Calculated properties

According to DD-RSH-CAM, interstitial N in rhombohedral BaTiO3 (R3m) (remark: a lower state may be missing; a charge may not be stable; this method missed its lab check) has a double donor level (2+/+) above Ev of 2.65 eV, a double donor level (2+/+) below Ec of 2.54 eV, a donor level (+/0) above Ev of 2.66 eV and a donor level (+/0) below Ec of 2.54 eV.
According to HSE06, a Ba_Hf center in 1T-HfS2 (P-3m1) (remark: a lower state may be missing) has a transition level (0/2−) above Ev of 1.39 eV and a transition level (0/2−) below Ec of 0.47 eV.
At the HISS level, the v_O–N_O pair in bixbyite In2O3 (Ia-3) (N↑ − N↓ equivalent to 1 μB at q = +2 and 0 μB at q = +1, higher-lying local minimum at q = +2) (remark: one charge is never the lowest (negative U); this method missed its lab check) shows a double donor level (2+/+) above Ev of 1.48 eV and a double donor level (2+/+) below Ec of 2.07 eV.
According to G₀W₀@r2SCAN + r2SCAN relaxation energies, an Ir atom occupying a Bi lattice site in Aurivillius-phase strontium bismuth tantalum oxide (Cmc2₁) (remark: spin-orbit coupling matters here, and is left out; less sure for a partly filled d or f shell; a charge may not be stable; the host's gap is unsure; not converged with the cell's size; not checked against measurements) has a double acceptor level (−/2−) above Ev of 3.48 eV.
According to r²SCAN, the v_O–La_Hf pair in HfO2 (Pca21) (minimum-energy configuration at every charge state) (remark: not checked against measurements) has a donor level (+/0) above Ev of 3.16 eV, a linear pressure coefficient of ε(+1/0) − E_VBM of 2 meV/GPa and a pressure coefficient of the depth of the (+1/0) charge transition level below the conduction band edge of 9 meV/GPa.
According to DD-RSH-CAM, interstitial Pt in stibnite Sb2S3 (Pnma) (remark: a lower state may be missing; spin-orbit coupling matters here, and is left out; less sure for a partly filled d or f shell; this method missed its lab check) has a transition level (4+/2+) above Ev of 0.63 eV, a transition level (4+/2+) below Ec of 1.18 eV, a transition level (2+/0) above Ev of 0.65 eV, a transition level (2+/0) below Ec of 1.16 eV, a transition level (0/2−) above Ev of 1.20 eV and a transition level (0/2−) below Ec of 0.61 eV.
According to r2SCAN+rVV10, an intralayer H interstitial in free-standing monolayer GaSe (remark: such values missed their lab check) has a transition level (+/−) above Ev of 1.34 eV, a transition level (+/−) below Ec of 1.25 eV and a defect level ε(+1/-1) with respect to the vacuum level of -4.74 eV.
At the HISS level, interstitial B in BN (F-43m) (net spin 1 μB at charge 0 and 0 μB at charge -1) (remark: this method missed its lab check) shows an acceptor level (0/−) above Ev of 4.88 eV and an acceptor level (0/−) below Ec of 1.78 eV.